{"compound": "indium gallium aluminum nitride InGaAl2N4", "space_group": "No. 111", "system": "neutral N_i defect, 32-atom simulation cell", "method": "DFT-r2SCAN", "total magnetic moment per cell [Bohr magnetons]": 1, "maximum spin magnetic moment on a single atom [Bohr magnetons]": 0.377}
{"compound": "Cd5S3Se2", "space_group": "No. 8", "system": "As_Se defect (site 1 of 2), 1-in-6 replacement", "method": "DFT-PBEsol", "remark": "doubtful: the moment doesn't fit the electron count, so bands are partly filled on this k-mesh", "total magnetic moment per cell [Bohr magnetons]": 0.556, "maximum spin magnetic moment on a single atom [Bohr magnetons]": 0.095}